Calculated properties

Crystal  Symmetry  Theory  Result
BaFeMo<sub>2</sub>O<sub>8</sub>  C2/m, no. 12  r2SCAN+U  magnetic moment on the iron atom 3.48 Bohr magnetons
FeAl<sub>6</sub>  Cmcm, no. 63  DFT (r2SCAN)  lightness in the CIE L*a*b* color space 83; CIELAB a* 1; colour coordinate b* -2; chroma (C*<sub>ab</sub>) 2
ordered Rb<sub>0.5</sub>Na<sub>0.5</sub>I  R-3m, no. 166  r2SCAN+rVV10 shifted to the HSE06 gap  refractive index in the long-wavelength limit 1.77; high-frequency relative permittivity 3.15; RI at 589 nm 1.82; long-wavelength Δn 0.008; birefringence at 589 nm 0.010; Abbe number V<sub>d</sub> 26
Cu2HfS3  P21/m  r2SCAN+rVV10 shifted to the HSE06 gap  refractive index in the long-wavelength limit 2.80; high-frequency relative permittivity 7.85; RI at 589 nm 3.16; long-wavelength Δn 0.464; birefringence at 589 nm 0.647; absorption threshold for vertical transitions at α = 1 μm⁻¹ 1.54 eV
Ti<sub>2</sub>V<sub>3</sub>Mo<sub>4</sub>  P-3m1, no. 164  DFT (r2SCAN)  unscreened plasma frequency 4.51 eV; rms band velocity at the Fermi level 3.32 ×10⁵ m/s; ρ<sub>0λ</sub> product 9.04 ×10⁻¹⁶ Ω m²; minimum plasma frequency 4.46 eV; ħω_p (max) 4.59 eV; ρ<sub>0λ</sub> along the best axis 8.87 ×10⁻¹⁶ Ω m²
C<sub>10</sub>H<sub>14</sub>B<sub>2</sub>Cl<sub>4</sub>N<sub>2</sub>O<sub>4</sub>Pt  P-1, no. 2  r2SCAN+rVV10  elastic constant C<sub>45</sub> 6.3 GPa; elastic constant C<sub>46</sub> -6.5 GPa; elastic constant C<sub>56</sub> -7.0 GPa
Ag<sub>4</sub>SbS<sub>5</sub>  I4/m, no. 87  DFT (r2SCAN)  EFG V<sub>zz</sub> (Ag) 2.66 ×10²¹ V/m²; EFG asymmetry (Ag) 0.21; EFG V<sub>zz</sub> (Sb) 12.6 ×10²¹ V/m²; EFG asymmetry (Sb) 0.00; magnitude of the Sb quadrupole coupling constant 165 MHz; maximum antimony nuclear quadrupole resonance (NQR) frequency 49.5 MHz
In2Ga5  C2/m  DFT (r2SCAN)  crystal density 6.51 g/cm³
CaCo<sub>2</sub>Ga<sub>9</sub>  P6/mmm, no. 191  DFT (r2SCAN)  real part of the dielectric constant at a wavelength of 633 nm 4.5; imaginary dielectric function ε<sub>2</sub>(633 nm) 37
SrMgSn<sub>2</sub>  Pnma, no. 62  DFT (r2SCAN)  density of states at the Fermi energy including spin-orbit interaction 0.19 per eV per atom
Ge(BF<sub>4</sub>)<sub>2</sub>  C2, no. 5  r2SCAN+rVV10  formation energy per atom -2.81 eV per atom
C13H8BrClFNO  P-1  hybrid DFT (HSE06)  calculated direct gap E<sub>g</sub>^dir 3.04 eV; calculated electronic band gap E<sub>g</sub> with SOC included 2.99 eV
SrYNi<sub>2</sub>In<sub>4</sub>  Amm2, no. 38  DFT (r2SCAN)  unscreened plasma energy of the conduction electrons 3.71 eV; unscreened plasma energy (minimum over polarisation directions) 3.45 eV; lowest volume plasmon energy E<sub>p</sub> 12.14 eV; −Re(ε)/Im(ε) at a wavelength of 633 nm 0.09; percentage of solar radiation absorbed by an opaque slab 43 %; luminous transmittance T<sub>lum</sub> for a 10 nm thin film 26 %
ordered Ba<sub>0.5</sub>Sr<sub>0.5</sub>Au  Amm2, no. 38  DFT (r2SCAN)  nearest-neighbour Au–Au distance 3.04 Å; closest Sr–Au contact distance 3.33 Å; closest Ba–Au contact distance 3.35 Å
HfNiIrPt  Pmmm  DFT (r2SCAN)  saturation magnetic polarisation J<sub>s</sub> 0.13 T; P(E<sub>F</sub>) -59 %
K<sub>2</sub>MnU<sub>2</sub>Te<sub>6</sub>  C2/m, no. 12  r2SCAN+rVV10  EFG V<sub>zz</sub> (K) -1.05 ×10²¹ V/m²; EFG asymmetry (K) 0.09; magnitude of the K quadrupole coupling constant 1.54 MHz; maximum potassium nuclear quadrupole resonance (NQR) frequency 0.770 MHz; EFG V<sub>zz</sub> (Mn) 0.21 ×10²¹ V/m²; EFG asymmetry (Mn) 0.76
YbPtGe<sub>2</sub>  Immm, no. 71  DFT (r2SCAN)  volume-normalised absorption cross-section of a small spherical particle in water over 400–700 nm 16 μm²/μm³; volume-normalised absorption cross-section of a small spherical particle in water over 700–1350 nm 6.9 μm²/μm³
Y<sub>2</sub>Ir<sub>2</sub>Si<sub>2</sub>C  C2/m, no. 12  DFT (r2SCAN)  reflectance trough wavelength 580 nm; reflectance at the dip 38 %
La<sub>2</sub>Co<sub>4</sub>Ge<sub>3</sub>P  P4mm, no. 99  DFT (r2SCAN)  elastic constant C<sub>11</sub> 219 GPa; elastic constant C<sub>12</sub> 56.8 GPa; elastic constant C<sub>13</sub> 79.4 GPa; elastic constant C<sub>33</sub> 135 GPa; elastic constant C<sub>44</sub> 76.5 GPa; elastic constant C<sub>66</sub> 63.5 GPa
Na4Ni3Sb2O10  C2/m  r2SCAN+U  closest Sb–O contact distance 1.97 Å; closest Ni–O contact distance 2.06 Å; closest Na–O contact distance 2.30 Å
VCuZn<sub>2</sub>  P4/mmm, no. 123  DFT (r2SCAN)  unscreened plasma energy of the conduction electrons 5.24 eV; unscreened plasma energy (minimum over polarisation directions) 4.12 eV; lowest volume plasmon energy E<sub>p</sub> 15.17 eV; percentage of solar radiation absorbed by an opaque slab 41 %; luminous transmittance T<sub>lum</sub> for a 10 nm thin film 17 %; width of the hyperbolic region 0.00 eV
CePtSnH2  P63/mmc  hybrid DFT (HSE06)  calculated energy gap 0.00 eV
Zr<sub>2</sub>TiAl<sub>3</sub>  P6<sub>3</sub>/mmc, no. 194  DFT (r2SCAN)  lightness in the CIE L*a*b* color space 77; CIELAB a* 0.00; colour coordinate b* -2; chroma (C*<sub>ab</sub>) 2
La4RuSi  C2/c  DFT (r2SCAN)  shear modulus μ 19.3 GPa; Young's modulus 49.1 GPa; Poisson's coefficient ν 0.27; crystal density 6.45 g/cm³; bulk modulus 34.5 GPa; A<sub>U</sub> 0.66